Simulation summary

When cubic antiperovskite IK3O is calculated with r2SCAN+rVV10, the calculated density is 2.99 g/cm3, the formation energy with respect to competing phases is -4 meV/atom and the cohesive energy of the solid is 2.85 eV/atom.
We ran r2SCAN on monoclinic BaO4TiZn [Cc] and found that its net magnetization is 0.0 μ_B/atom.